Simulation summary

compound & symmetry & theory & magnetization M [Bohr magnetons per atom] \\
\hline
CoNi2GeAs & Pnma & r2SCAN & 0.00 \\